Computed values

According to r²SCAN, the Σ5 (001) twist grain boundary in fcc Au (remark: not checked against measurements) has a W_sep (work of separation) of 1.80 J/m^2.
According to r²SCAN, the Σ17 (410)[001] symmetric tilt grain boundary in diamond-structure silicon (remark: not checked against measurements) has a W_sep (work of separation) of 2.43 J/m^2.
According to RPBE, the Σ15 (5-12)[11-2] symmetric tilt grain boundary in fcc Cu (remark: not checked against measurements) has a W_sep (work of separation) of 1.98 J/m^2.
At the r²SCAN level, the (413) twin grain boundary of β-Sn (remark: not checked against measurements; r2SCAN puts another bulk phase lower; a lower structure may exist; the work of separation may be too high; may depend on the cell's size) shows a W_sep (work of separation) of 0.79 J/m^2.
At the RPBE level, the Σ7 (321)[-111] symmetric tilt grain boundary in rock-salt HfN (remark: not checked against measurements) shows a W_sep (work of separation) of 2.22 J/m^2.
At the PBEsol level, the Σ17 (223)[1-10] symmetric tilt grain boundary in diamond-structure germanium (remark: not checked against measurements; a lower structure may exist; may not be converged; may depend on the cell's size) shows a W_sep (work of separation) of 1.80 J/m^2.
According to RPBE, the Ti-terminated C49 TiSi2(010) / 8 F atoms per nm² / Si2-terminated C49 TiSi2(010) junction (listed from the bottom up, close-packed rows parallel) (remark: the same calculation in r2SCAN missed its lab check; an idealized interface; the parted faces rebuild) has a lowest work of separation over all cuts of 0.46 J/m^2.
According to RPBE, the CsCl-type RuAl(110)/7.9 Si atoms per nm²/CsCl-type RuAl(110) junction (bottom layer named first, in-plane close-packed directions parallel) (remark: the same calculation in r2SCAN missed its lab check; an idealized interface; the parted faces rebuild) has a lowest work of separation over all cuts of 3.49 J/m^2.
According to PBEsol, the (-211) twin boundary in m-ZrO2 (remark: not checked against measurements; a lower structure may exist) has a W_sep (work of separation) of 1.36 J/m^2.
According to PBEsol, the Σ57 (227)[1-10] symmetric tilt grain boundary in CsCl-type RhAl (remark: not checked against measurements) has a W_sep (work of separation) of 3.61 J/m^2.
At the RPBE level, the Σ13(320)[001] symmetric tilt GB in fcc Ir (remark: not checked against measurements) shows a W_sep (work of separation) of 3.72 J/m^2.
According to PBEsol, the Σ57(774)[1-10] STGB in bcc W (remark: not checked against measurements) has a W_sep (work of separation) of 5.10 J/m^2.
At the RPBE level, the CsCl-type NiAl(110)/6.9 S atoms per nm²/CsCl-type NiAl(110) junction (bottom layer named first, in-plane close-packed directions parallel) (remark: the same calculation in r2SCAN missed its lab check; an idealized interface) shows a lowest work of separation over all cuts of 0.65 J/m^2.
According to PBEsol, the (31-43) twin boundary in zirconium with the hexagonal close-packed structure (remark: not checked against measurements; the work of separation may be too high; may not be converged; may depend on the cell's size; the boundary is a wide layer) has a W_sep (work of separation) of 3.18 J/m^2.
According to PBEsol, the Σ19 (331)[1-10] symmetric tilt grain boundary in fluorite CoSi2 (remark: not checked against measurements; may include another fault beside the boundary; a lower structure may exist) has a W_sep (work of separation) of 3.00 J/m^2.
At the RPBE level, a (110) twin in NiSi (MnP prototype) (remark: not checked against measurements) shows a W_sep (work of separation) of 2.59 J/m^2.